PBEsol predicts that B substituting for Si (next to 1 C) in Si7C (P-43m) (1 in 28) (remark: doubtful) has a N(E) within ~0.4 eV of E$_{F}$ of 0.170 states/eV per atom.

r2SCAN predicts that a $\mathrm{Ta_{Zr}}$ center in ZrTi$_{2}$Ga$_{4}$ (I4/mmm) (site fraction 1/4) has a N(E) within ~0.4 eV of E$_{F}$ of 0.576 states/eV per atom.

LDA predicts that a $\mathrm{Ti_{Sn}}^{×}$ center in TiSnSe$_{4}$ (P$\bar{3}$m1) (supercell size: 24 atoms) has a N(E) within ~0.4 eV of E$_{F}$ of 0.393 states/eV per atom.

r2SCAN+D4 predicts that a $\mathrm{Si_{Ga}}$ center (site 3 of 4) in ordered GaAs$_{0.25}$Sb$_{0.75}$ (R3m) (x_Si = 25%) has a N(E) within ~0.4 eV of E$_{F}$ of 0.230 states/eV per atom.

LAK predicts that Hf$_{2}$ZrC$_{2}$N (C2/m) has a N(E) within ~0.4 eV of E$_{F}$ of 0.185 states/eV per atom.

PBE gives Ga4P3N (P-43m) a N(E) within ~0.4 eV of E$_{F}$ of 0.041 states/eV per atom and an energy relative to the composition-weighted average of GaN and GaP in their F$\bar{4}$3m forms of 149.9 meV per atom.

r2SCAN gives ZrTiSi2 (P21/m) (under +1% of biaxial strain in the (100) plane (on the ordered crystal's own axes)) a N(E) within ~0.4 eV of E$_{F}$ of 0.360 states/eV per atom.

PBE+D3(BJ) gives a $\mathrm{In_{W}}$ center in NbWSe$_{2}$Te$_{2}$ (P$\bar{6}$m2) (site fraction 1/4) a N(E) within ~0.4 eV of E$_{F}$ of 0.630 states/eV per atom.

WC gives Ti$_{5}$C$_{2}$N$_{3}$ (C2/m) a N(E) within ~0.4 eV of E$_{F}$ of 0.324 states/eV per atom.

r2SCAN gives a neutral Li interstitial in Li4RhH4 (I4/m) (36-atom cell) a N(E) within ~0.4 eV of E$_{F}$ of 0.137 states/eV per atom.

PBEsol predicts that HfZr2TiN4 (Cmmm) has a N(E) within ~0.4 eV of E$_{F}$ of 0.385 states/eV per atom.

PBEsol gives a $\mathrm{Mg_{Ti}}$ center (site 3 of 3) in Ti$_{6}$GaAlC$_{2}$ (P4/mmm) (x_Mg = 8.33%) a N(E) within ~0.4 eV of E$_{F}$ of 0.644 states/eV per atom.